Simulation summary

Crystal & Space group & Case & Theory & Remark & Result \\
\hline
ordered Sr1.5Ca0.5Zn & - & (110) slab, about 8 Å thick & BEEF-vdW & - & electron work function 2.90 eV \\
MoSi2-type Ti2Pd & - & Mg_{Pd}, 1 in 9 & N12 & - & D(E) averaged from about 0.4 eV below to about 0.4 eV above E_F 0.893 states/eV per atom \\
MgCd3Se2Te2 & Cmm2 & P substituting for Te, 1 in 8 & HSE06 & - & computed widest gap in the density of states around E_F 1.595 eV; computed E_LUMO − E_HOMO 0.000 eV \\
ZrW2Cr3N6 & P312, #149 & - & r2SCAN & - & magnetic moment 0.48 Bohr magnetons per atom \\
Au5Cu & Cmmm, #65 & - & HSE12s & - & D(E) averaged from about 0.2 eV below to about 0.2 eV above E_F 0.213 states/eV per atom \\
ordered CdSnAs1.5Sb0.5 & C2, #5 & Se_{As} (site 1 of 2), 1 in 12 & GAM & doubtful: it includes the strain energy of another functional's geometry & ΔE_sub -0.32 eV \\
RhNi3Si2 & Pmc21, #26 & (010) face, 20.7 Å film & r²SCAN+rVV10 & - & specific surface energy 2.60 J m⁻² \\
HfSnO4 & P2/c, #13 & - & PBEsol & - & ΔH_f -2.62 eV/atom \\
NiAgIn4 & P4/mmm, #123 & neutral Ni_{In}, 24-atom cell & r2SCAN & - & D(E) averaged from about 0.4 eV below to about 0.4 eV above E_F 0.463 states/eV per atom \\
Au4AgSn & - & (010) film, about 13 Å thick (on the ordered crystal's own axes), with Co for the outermost Au & PBEsol & - & electron work function 4.62 eV \\
InBiO2 & R-3m, #166 & (10-10) face, 8.7 Å film & PBEsol & - & electron work function 3.78 eV \\
Ti4InSnC2 & P-6m2, #187 & (11-20) face, 7.8 Å film & r²SCAN+SOC & doubtful: it includes the strain energy of another functional's geometry & specific surface energy 2.21 J m⁻² \\
YB & R-3m, #166 & neutral Y_{i}, 28-atom cell, B-rich & PBEsol & - & energy of formation 5.14 eV \\
Cu2SiSe3 & Cmc21 & (100) surface, 5.7 Å film & LDA & doubtful: it includes the strain energy of another functional's geometry & specific surface energy 0.40 J m⁻² \\
AgCuIn2TeS3 & Cm & - & PBEsol & - & enthalpy of mixing ΔH_mix from the I-42m end members AgCuIn2S4 and AgCuIn2Te4 21.04 meV per atom \\
VWO5 & P1, #1 & - & r2SCAN & - & magnetic moment 0.14 Bohr magnetons per atom \\
In4Al3P3As4 & Cm, #8 & Sn_{In} (site 3 of 4), 1 in 12 & r2SCAN & - & unit-cell parameter a 7.162 angstrom; b 4.136 angstrom; lattice parameter c 23.78 angstrom; average bond length at the dopant site (4 nearest neighbors) 2.609 angstrom; atomic volume change ΔΩ/Ω_0 0.740 % \\
Sr2ZrGeO6 & Fm-3m & Sb substituting for Ge, 1 in 4 & r2SCAN & - & unit-cell parameter a 8.037 angstrom; average bond length at the dopant site (6 nearest neighbors) 2.029 angstrom; atomic volume change ΔΩ/Ω_0 4.287 % \\
Zr7Te & Fm-3m, #225 & Br_{Te}, 1 in 4 & PBEsol & - & ΔE_sub 1.87 eV \\
ScNbPd6 & P4/mmm, #123 & Pt_{Pd} (next to 4 Nb and 8 Pd), 1 in 24 & PBEsol & - & ΔE_sub -0.38 eV \\
TeO2 & Fdd2, #43 & (010) face, 10.6 Å film & r2SCAN & - & conduction band minimum below the vacuum level 2.55 eV \\
CaGeO3 & R-3, #148 & neutral V_{Ca}, 40-atom cell, from the pure elements & PBEsol & - & energy of formation 8.79 eV \\
Cs4AgI3 & Cmmm, #65 & - & HSE06 & - & computed widest gap in the density of states around E_F 2.633 eV; computed E_LUMO − E_HOMO 2.633 eV \\
SnClBr & Pnma, #62 & neutral Cl_{i}, 24-atom cell & optB86b-vdW & doubtful & total spin magnetic moment of the cell 0.333 μ_B; largest atomic spin magnetic moment 0.082 μ_B \\